Simulation summary

At the transition-state theory with Eckart tunneling on CCSD(T)//ωB97X-D3(BJ) level, the gas-phase oxidative addition RhCp + CH3OH → RhH(CH3O)Cp (remark: the same calculation in ωB97M-V missed its lab check on rates; needs a change of spin, so may be far slower; may be far slower at low pressure; its basis overbinds saddles with such heavy atoms, so the barrier is probably too low) shows a log10 of the rate constant in cm³ molecule⁻¹ s⁻¹ (100 °C, singlet path, high-pressure limit) of -11.9, a log10 of the rate constant in cm³ molecule⁻¹ s⁻¹ (200 °C, singlet path, high-pressure limit) of -12.4, a log10 of the rate constant in cm³ molecule⁻¹ s⁻¹ (300 °C, singlet path, high-pressure limit) of -12.8 and a log10 of the rate constant in cm³ molecule⁻¹ s⁻¹ (400 °C, singlet path, high-pressure limit) of -13.0.

At the transition-state theory with Eckart tunneling on CCSD(T)//ωB97X-D3(BJ) level, the addition MoO2Br2(g) + CH3OH(g) → MoO(CH3O)(OH)Br2(g) (remark: not checked against measurements; may be far slower at low pressure; its basis overbinds saddles with such heavy atoms, so the barrier is probably too low) shows a log10 of the rate constant in cm³ molecule⁻¹ s⁻¹ (100 °C, high-pressure limit) of -24.6, a log10 of the rate constant in cm³ molecule⁻¹ s⁻¹ (200 °C, high-pressure limit) of -22.6, a log10 of the rate constant in cm³ molecule⁻¹ s⁻¹ (300 °C, high-pressure limit) of -21.2 and a log10 of the rate constant in cm³ molecule⁻¹ s⁻¹ (400 °C, high-pressure limit) of -20.2.